First-principles data

Within PET-OMat-S (machine-learned potential), a (010)-oriented surface of ordered SnSi₁.₅Ge₁.₅C in Cm (7.5 Å film) is found to have a surface energy of 0.8 J/m2.
Within DFT-PBEsol, a (110)-oriented surface of Hg1 Pt1 Sn1 in F4̄3m (4.5 Å film) is found to have a mean distance to the nearest neighbour of 2.725 Å, a distance between the film's outermost nuclei of 2.734 Å and a shortest distance between two atoms of 2.679 Å.
Within AM05, a (010)-oriented surface of Co1 Ge1 Ni1 Si1 in Pmn2₁ (10.7 Å film) (remark: doubtful: it includes the strain energy of another functional's geometry) is found to have a surface energy of 2.5 J/m2.
Ag2 Al6 Nb4 Si3 Zn1 in Pmm2 was studied in DFT-PBEsol, where its formation energy equals -0.3 eV/atom.
Within PBE+D4+SOC, a nanosheet of Bi3 Sb1 Te6 in Cm (1 layer) (remark: doubtful: it includes the strain energy of another functional's geometry) is found to have a formation energy of -0.1 eV/atom.
Within DFT (LDA), the (11-20) surface of InBNSb in R3m (7.2 Å film) is found to have a density of states within about 0.2 eV of the Fermi level of 0.213 states/eV per atom.
A (010)-oriented surface of C4 Mo1 Ta1 V2 in C2/m (7.5 Å film) was studied in DFT-PBEsol, where its surface energy equals 3.3 J/m2.
A Te-on-As substitution in Al1 As1 Ga1 N1 in R3m (1 in 7) was studied in DFT-PBE, where its lattice constant a equals 3.673 Å, its lattice constant c equals 18.12 Å, its mean distance from the doped site to its 4 nearest neighbours equals 2.596 Å and its change in volume per atom equals 2.954 %.